DFT results

- BaCaLaNbO6 in Cm: SevenNet-l3i5+D3(BJ) (machine-learned potential) formation enthalpy -3.0 eV/atom